Crystal; Case; Functional; Remark; Lower limit of log10 of the uptake rate on Cu(111) over that on SiO2 (150 °C); Upper limit of log10 of the uptake rate on Cu(111) over that on SiO2 (150 °C)
bare Cu(111) versus amorphous SiO2 with 4.1 OH per nm²; "initial uptake of Hf(NO3)4 after the inhibitor acetic acid (100 Pa; a full layer wherever it stays), precursor at 10 Pa"; transition-state theory on r2SCAN+rVV10 (no better than guessing on published processes); "this method missed its lab check on sticking probabilities; first steps on ideal surfaces, not a film's selectivity; one patch of a glass that a learned potential made; the limits are for a further step that takes 1 s or no time; the slab has a lower form; this approach missed its lab check on selectivity; uptake on Cu(111) is rough"; -6.2; 2.9